Calculated properties

compound	space group	method	avg. Bader charge (Cd) [e]	avg. Bader charge (B) [e]	avg. Bader charge (C) [e]	avg. Bader charge (N) [e]	avg. Bader charge (H) [e]	avg. Bader charge (Br) [e]
tetragonal C$_{12}$H$_{12}$BBrCdN$_{8}$	P4/n, no. 85	r2SCAN+rVV10	1.26	2.32	0.61	-1.44	0.11	-0.72